Calculated properties

Isopropanol adsorbed on amorphous Al2O3 with 7.2 OH per nm² (1.11 nm² cell, gas at 10 Pa) was studied in transition-state theory on optB88-vdW//r²SCAN+rVV10 (remark: not checked against measurements; one patch of a glass that a learned potential made; the slab has a lower form), where its common logarithm of the fraction of sites occupied by the intact molecule at equilibrium at 250 °C, disregarding reactions equals -1.8.

Within spin-polarized r²SCAN+rVV10 on geometries relaxed without spin, a shorted capacitor of tetragonal (P4mm) PbZr0.5Ti0.5O3 (001) between IrO2-ended SrIrO3(001) electrodes (17 cation planes thick, ending in PbO, ordered alloy, cubic perovskite SrIrO3 strained to fit the film, abrupt single-domain model) (remark: the same calculation in r2SCAN+rVV10 missed its lab check; sensitive to spin; includes any change in the interface's bonding) is found to have a switching-induced shift of the electron injection barrier (P away from minus toward the electrode) of 1.07 eV.

an adlayer of atomic Ni on Ni(111) (0.85 nm² cell) was studied in optB88-vdW//rev-vdW-DF2 (remark: not checked against measurements; lies above a mixture of thinner and denser layers in rev-vdW-DF2), where its E_f per adsorbate at 4.7 nm⁻² (average, referenced to bulk Ni) equals 0.69 eV, its E_f per adsorbate at 7.1 nm⁻² (average, referenced to bulk Ni) equals 0.55 eV, its E_f per adsorbate at 9.4 nm⁻² (average, referenced to bulk Ni) equals 0.40 eV, its E_f per adsorbate at 11.8 nm⁻² (average, referenced to bulk Ni) equals 0.33 eV, its E_f per adsorbate at 14.2 nm⁻² (average, referenced to bulk Ni) equals 0.22 eV and its E_f per adsorbate at 16.5 nm⁻² (average, referenced to bulk Ni) equals 0.13 eV.

Within harmonic transition-state theory on RPBE//rev-vdW-DF2, cyclo[CH(SiCl3)CHCHCHCH]* → cyclo[CH(SiCl2)CHCHCHCH]* + Cl* on CsCl-type RuSi(110) with mixed Ru/Si termination (remark: DFT didn't follow the whole path) is found to have a log10 k_fwd (s⁻¹) at 200 °C of -7.7, a log10 k_fwd (s⁻¹) at 300 °C of -4.0, a log10 k_fwd (s⁻¹) at 400 °C of -1.5, a common logarithm of the rate constant of the back reaction in s⁻¹ per site, at 300 °C and unit coverages of -4.6 and a log₁₀ of the surface reaction probability per collision from the gas phase at 300 °C of -24.0.

Within r²SCAN+rVV10//rev-vdW-DF2, the surface step CH2CH* + O* → C2H2* + OH* on the (111) face of copper (remark: not checked against measurements) is found to have a reaction energy with each species adsorbed separately of -0.66 eV.

Within RPBE//rev-vdW-DF2, loss of one H atom from adsorbed CH3CH2CH2CH2 to the surface, forming CH3CH2CH2CH* and H*, on Si-terminated CoSi2(111) (remark: not checked against measurements) is found to have a reaction energy with each species adsorbed separately of 0.45 eV.

A defect pair of Sb on the Si site and a missing Si atom in 4H-carborundum (most stable configuration on the diffusion path) was studied in DFT (PBEsol) (remark: a rival form or path lies close; not checked against measurements), where its V_rel (q = -2, EF = VBM) equals 11.1 Å^3 and its relaxation volume (charge state -2, electron reservoir at the CBM) equals 10.8 Å^3.

the gas-phase reaction PtS⁻ → Pt⁻ + S was studied in ωB97M-V//ωB97X-D3(BJ) (remark: not checked against measurements; includes a large, rough spin-orbit shift), where its reaction energy for dissociation at 0 K equals 4.09 eV.

Within r²SCAN+rVV10, tetrakis(dimethylamido)hafnium adsorbed on a full inhibitor layer of acetylacetone (enol) (bound by Hacac + OH* → C5H7O2* + H2O; 3.1 per nm²), less one molecule per cell, on amorphous Ta2O5 with 4.7 OH per nm² (1.27 nm² cell) (remark: not checked against measurements; one patch of a glass that a learned potential made; the slab has a lower form) is found to have a ΔE_ads for the molecularly adsorbed state (negative = stable) of -0.81 eV.

The reaction Si-N + HF → Si-F + H-N of one molecule with one Si-N bond in Si-rich a-SiN:H with 13 at.% H (Si52N56H16 model) (for cleavage of one 1.78 Å bond selected for a low saddle-point energy, between the attacked Si (bonded to 3 N, 1 Si) and the leaving N (bonded to 3 Si, at 103° and 113° to the bond)) was studied in r²SCAN+rVV10 (remark: this method missed its lab check on reaction energies; the glass is a bond-switching model; the attacked bond doesn't fully break), where its ΔrG at 25 °C and gas partial pressures of 1 bar each equals -0.95 eV, its ΔrG at 400 °C and gas partial pressures of 1 bar each equals -0.37 eV and its ΔrG at 900 °C and gas partial pressures of 1 bar each equals 0.39 eV.

Within transition-state theory on rev-vdW-DF2//r²SCAN+rVV10, the reaction N-H* + Ru(C6H6)(chd) → N-Ru(C6H6)(chd·H)* (Ru(C6H6)(chd) = (benzene)(1,3-cyclohexadiene)ruthenium) at a full inhibitor layer of acetylacetone (enol) (bound by Hacac + NH2* → C5H7O2* + NH3; 3.4 per nm²), less one molecule per cell, on amorphous Si3N4 film surface with NH2 and NH site densities of 4.3 and 4.3 nm⁻², respectively (surface cell area 1.16 nm², p = 10 Pa) (remark: not checked against measurements; a spectator ligand has slipped on or left its metal; an unconfirmed saddle; its edge-sharing tetrahedra may be unusually reactive; one patch of a glass that a learned potential made; the slab has a lower form; with estimated vibrations) is found to have a log10 of the surface reaction rate constant relative to the adsorbed state, k in s⁻¹, T = 250 °C of -10.8.

Within PBEsol on HSE06 geometries, a defect pair of a missing O atom and a missing Zr atom in hafnium zirconate (HfZrO4) (Pc, no. 7) (polar orthorhombic phase, Hf and Zr in alternate (001) planes, charge -3, spin 1/2, on the O site with 1 Hf and 2 Zr at a mean 2.11 Å, about C1 symmetry, nucleus: Hf with 6 O at 2.02 to 2.22 Å, 3.53 Å from the atom with the most spin) is found to have a Voronoi atomic spin population ρ of 0.271 electrons.

HF on fluorinated m-HfO2(001) (7.6 bridging F/nm²) (coverage 0.95 per nm², reacted: split into F (on Hf) and H (on O), 1 F-H bond opened) was studied in r²SCAN+rVV10 (remark: one of several forms of this termination; the surface is metastable, as it has a lower form), where its QTAIM net charge on the adsorbate's original atoms equals -0.08 e and its adsorption-induced vacuum level shift equals 0.04 eV.

The etch step (*O)2(*S)SiF + HF(g) + HF(g) → (*O)2SiF2 + *SH + HF(g) (HF breaking the Si-S back bond, with a second HF as the proton's relay; S in place of one of the site's O neighbours) on α-cristobalite SiO2(101) with 4.9 single silanols per nm² (1.63 nm² cell) was studied in RPBE//r²SCAN+rVV10 (remark: r2SCAN+rVV10 missed its lab check on barriers), where its activation energy Ea with respect to the adsorbed reactant state equals 1.61 eV, its TS energy relative to isolated reactants equals 0.95 eV and its reverse activation barrier with respect to the adsorbed final state equals 0.32 eV.

titanium disilicide (TiSi2) (Fddd, no. 70) (0.2 at.% Ti-rich, lattice parameters ordered a < b < c) was studied in r²SCAN + transition-state theory with r²SCAN vibrations (remark: this method missed its lab check on diffusion in compounds; leaves out a mechanism that could be faster; a lower path may exist), where its Arrhenius activation energy of the b-axis net-transport diffusion coefficient (not the tracer one) of Si at 300 °C equals 2.07 eV, its base-10 logarithm of the net-transport diffusion coefficient of silicon along [010], as distinct from its tracer value, in cm²/s at 100 °C equals -29.6, its base-10 logarithm of the net-transport diffusion coefficient of silicon along [010], as distinct from its tracer value, in cm²/s at 300 °C equals -19.8, its base-10 logarithm of the net-transport diffusion coefficient of silicon along [010], as distinct from its tracer value, in cm²/s at 400 °C equals -17.1, its Arrhenius prefactor for net Si transport diffusivity (not tracer diffusivity) along b equals 0.03 cm²/s and its b-axis diffusion activation volume of Si for net transport, not tracer diffusion equals 1.04 atomic volumes.

Within optB88-vdW//rev-vdW-DF2, adsorbed SiO on Ru(10-11) (remark: the same calculation in rev-vdW-DF2 missed its lab check on binding energies) is found to have a harmonic free energy of adsorption at 10 Pa and 200 °C of -2.10 eV, a harmonic free energy of adsorption at 10 Pa and 300 °C of -1.84 eV and a harmonic free energy of adsorption at 10 Pa and 400 °C of -1.59 eV.

the gas-phase reaction SiI3OH → SiI2O + HI was studied in PBE0-D3(BJ) (remark: not checked against measurements), where its reaction enthalpy ΔrH at T = 298 K equals 253.1 kJ mol⁻¹ and its ΔrS(298 K, 1 bar) equals 140 J/(mol K).

Within HISS, an O vacancy near the interface of amorphous SiO2 on amorphous InGaZnO4 (model 2) (0.5 Å into the amorphous InGaZnO4 from interface 1) (remark: one site in one model; one charge is only metastable; the glass itself may hold the carrier; includes a wider rearrangement of the stack; a lower structure may be missing; the same calculation in HSE06 missed its lab check) is found to have a thermodynamic charge-state transition energy (+2/+1) measured from the valence band top of amorphous InGaZnO4 of 3.72 eV.

Within RPBE//r²SCAN+rVV10, initially bare Si0.5Ge0.5(100), with buckled dimers (p(2×2)), after adsorbing 13.1 Br per nm² (1.23 nm² cell) (remark: a rebuilt layer, which a real surface needn't reach; one random arrangement of the alloy; r2SCAN+rVV10 missed its lab check on level shifts) is found to have a shift of the vacuum level from the unmodified surface, relative to the potential deep in the slab of 0.78 eV.

The coherent twin interface on the (111) plane in zinc telluride (ZnTe) (F-43m, no. 216) (rotation twin, n = 10×10²⁰ cm⁻³) was studied in HSE06 on r²SCAN geometries (remark: not checked against measurements; the cell has little or no gap), where its fault energy per unit area equals 9.0 mJ/m².

Al-for-Hf substitution in a monoclinic HfO2(010) stack with Mo(110) electrodes on both sides (distance to the outermost electrode plane 2.9 Å, interface 1, neighbours: 1 Mo, 5 O, sheet density 9.4×10¹³ cm⁻²) was studied in LAK (remark: one site in one model; includes another atom's leaving its site; only its sign was checked against measurements), where its ΔSBH for electrons (positive = increase in effective work function) equals -0.04 eV.

Within PBEsol ΔSCF on HSE06 geometries, a Ga atom (bonded to 6 O at 1.91 to 2.18 Å; 2.2 Å into the β-Ga2O3 from the interface) in a stack of amorphous Al2O3 on β-Ga2O3(-201) (remark: atoms' shifts narrowly missed their lab check; one small model of the interface; the glass has partly ordered) is found to have a Ga 2p core-level shift relative to the mean binding energy inside the β-Ga2O3 of -0.06 eV, an initial-state part of the Ga 2p shift (relative to the mean line inside the β-Ga2O3) of -0.07 eV and a final-state (screening) part of the Ga 2p shift (relative to the mean line inside the β-Ga2O3) of 0.01 eV.

An O atom (bonded to 1 In, 1 Ga and 1 Zn; 3.04 Å from the defect) at an O vacancy (charge 0; the missing O was bonded to 2 In, 1 Ga and 1 Zn; nearest metals In at 1.5 Å, In at 1.7 Å, Ga at 2.3 Å, Zn at 2.9 Å and Ga at 3.4 Å) in a-InGaZnO (In:Ga:Zn = 3:1:2) was studied in DFT (r2SCAN) (remark: not checked against measurements; a learned potential made the glass; includes a lasting rearrangement of the glass; with the core hole its sign may differ), where its O 1s binding energy shift without final-state effects, relative to the O average in the defect-free film equals 0.00 eV and its initial-state O 1s core-level binding energy shift relative to the same atom in the defect-free structure equals 0.04 eV.

An O atom (bonded to 2 In and 1 Ga; 3.07 Å from the defect) at an O vacancy (charge +2; the missing O was bonded to 3 In and 1 Ga; nearest metals In at 2.4 Å, In at 2.6 Å, Ga at 2.7 Å, In at 3.0 Å and Zn at 3.6 Å) in low-density amorphous structure of InGaZnO4 at 4.75 grams per cubic centimetre was studied in DFT (r2SCAN) (remark: not checked against measurements; a learned potential made the glass; the structure isn't a minimum in HSE06; includes a lasting rearrangement of the glass; without the cell's charged background, about 0.2 eV higher per unit of positive charge; with the core hole its sign may differ), where its O 1s binding energy shift without final-state effects, relative to the O average in the defect-free film equals 0.17 eV and its initial-state O 1s core-level binding energy shift relative to the same atom in the defect-free structure equals 0.01 eV.

Within r²SCAN+rVV10, N_S in free-standing monolayer 2H-WS2 under 4% biaxial tensile strain is found to have an equilibrium charge state at midgap of 0.00 e.

The recoil ejection of Al from the surface of bare Al(100) slab (1.27 nm² cell at 0 K, one run after an energy transfer of 4.473 eV knocks the outermost Al outward along the normal, initially 8 Al–Al bonds to the surface) was studied in r²SCAN molecular dynamics, where its restoring force F acting on the recoiling Al atom at 83.69 fs equals 0.86 eV/Å and its restoring force F acting on the recoiling Al atom at 105.64 fs equals 0.59 eV/Å.

an antiparallel bilayer of SnS2 sliding from AbC AcB to AbC BaC stacking (at +2% biaxial strain, sites lettered from the bottom, anions in capitals) was studied in DFT (LDA) (remark: not checked against measurements), where its formation energy of a shear domain wall within the FK model equals 0.862 eV/nm, its tensile-type domain boundary energy (Frenkel-Kontorova) equals 1.369 eV/nm and its domain wall width w_tensile (FK model) equals 4.54 nm.

Within PBEsol on r²SCAN geometries, one impact of a neutral 4 eV Xe atom on bare Pt(111) slab (projectile launched 45° from the normal, aimed to miss one top-layer platinum atom by 0.88 Å and another by 1.29 Å, 0 K substrate, taken when the projectile feels the strongest force) (remark: not checked against measurements; one trajectory, not a mean) is found to have an E_pot relative to the resting slab plus the isolated projectile of 1.40 eV.

Within optB88-vdW//rev-vdW-DF2, *CHNH → *CNH + *H on the Al/Ni-terminated NiAl(110) facet (remark: the same calculation in rev-vdW-DF2 missed its lab check) is found to have a forward barrier Ea,fwd, referenced to the adsorbed reactant of 1.03 eV.

A Ga atom (bonded to 4 O; 3.38 Å from the defect) at interstitial H (charge -1; as a hydroxyl; nearest metals In at 2.6 Å, In at 2.7 Å, In at 3.0 Å, Zn at 3.0 Å and In at 3.2 Å) in amorphous In-Ga-Zn oxide (In:Ga:Zn = 4:2:3) was studied in HSE06 on r²SCAN geometries (remark: such values missed their lab check; a learned potential made the glass; metals trap two of the electrons, and in HSE06 such forms are almost never as stable as charge +1), where its ⁷¹Ga quadrupolar coupling constant C_Q equals 6.7 MHz.

A substitutional W atom in carbon (C) (Fd-3m, no. 227) (ground-state configuration in each charge state) was studied in hybrid DFT (HSE06), where its V_rel (q = +1, EF = VBM) equals 14.9 Å^3, its relaxation volume (charge state +1, electron reservoir at the CBM) equals 15.7 Å^3, its minimum dE_f/dε over defect orientations for biaxial tensile strain in the (001) plane, q = +1, EF at the VBM equals -817 meV/%, its largest (most positive) strain derivative of the formation energy among defect orientations, (001) biaxial tension, charge state +1, Fermi level at the valence band maximum equals -673 meV/%, its rate of change of the formation energy with uniaxial-stress tensile strain along [110], q = +1, Fermi energy at the valence band edge, lowest value over orientations equals -404 meV/% and its max. dE_f/dε over orientations (uniaxial stress ∥ [110], tensile ε > 0, q = +1, EF = E_VBM) equals -333 meV/%.

Within r²SCAN-D4//ωB97X-D3(BJ), gaseous PMe2(NCO) (name: (isocyanato)dimethylphosphine) (remark: not checked against measurements) is found to have a vertical ionization potential of 8.64 eV and an adiabatic ionization energy of 7.94 eV.